Computed values

Formula & Symmetry & System & Method & Root-mean-square displacement of Sb along one axis at 298 K by PBEsol [Å] \\
\hline
Ni7SbAs2 & I4/mmm & element: Sb & PBEsol, harmonic & 0.0719 \\